{"compound": "B2 AlIr", "space_group": "No. 221", "method": "r2SCAN+SOC", "density of states within about 0.4 eV of the Fermi energy [states/eV per atom]": 0.299}
{"compound": "Ti2AgAl3", "space_group": "C2/m", "method": "DFT-PBEsol", "density of states within about 0.4 eV of the Fermi energy [states/eV per atom]": 0.524}
{"compound": "Ca3Ir2Si4", "space_group": "No. 12", "system": "neutral Ir on the Ca site (15-fold site), 27-atom host supercell", "method": "TASK", "density of states within about 0.4 eV of the Fermi energy [states/eV per atom]": 0.329}
{"compound": "Ca4N8TaZr3", "space_group": "No. 166", "system": "Hf dopant on a Zr site, 1 in every 6 substituted", "method": "DFT-HSE06", "density of states within about 0.4 eV of the Fermi energy [states/eV per atom]": 0.114}
{"compound": "Hf2N8NbZr5", "space_group": "No. 10", "method": "MS-B86bl", "density of states within about 0.4 eV of the Fermi energy [states/eV per atom]": 0.314}
{"compound": "Nb2S7SeSn2", "space_group": "No. 156", "system": "neutral Nb vacancy (next to 3 S and 3 Se), 36-atom host supercell", "method": "rVV10", "density of states within about 0.4 eV of the Fermi energy [states/eV per atom]": 0.291}
{"compound": "Au3Zn13", "space_group": "Amm2", "system": "neutral Zn vacancy (site 1 of 7), 32-atom cell", "method": "DFT-PBEsol", "density of states within about 0.4 eV of the Fermi energy [states/eV per atom]": 0.287}
{"compound": "Cu15In4", "space_group": "No. 123", "system": "Pd dopant on a Cu site (site 4 of 6), dopant: Pd, 6.67%", "method": "DFT (LDA)", "density of states within about 0.4 eV of the Fermi energy [states/eV per atom]": 0.292}
{"compound": "AgCa2", "space_group": "No. 62", "method": "DFT (LDA)", "density of states within about 0.4 eV of the Fermi energy [states/eV per atom]": 0.820}
{"compound": "Mn5Si3-type Si3Y5", "system": "Hf dopant on an Y site (8-fold site), 1 in every 20 substituted", "method": "DFT-PBEsol", "density of states within about 0.4 eV of the Fermi energy [states/eV per atom]": 0.716}
{"compound": "AuInMg2", "space_group": "No. 123", "system": "Ca dopant on a Mg site, 1 in every 16 substituted", "method": "optB88-vdW", "density of states within about 0.4 eV of the Fermi energy [states/eV per atom]": 0.348}
{"compound": "BaSrNiSbO6", "space_group": "F-43m", "method": "optB88-vdW", "density of states within about 0.4 eV of the Fermi energy [states/eV per atom]": 0.469}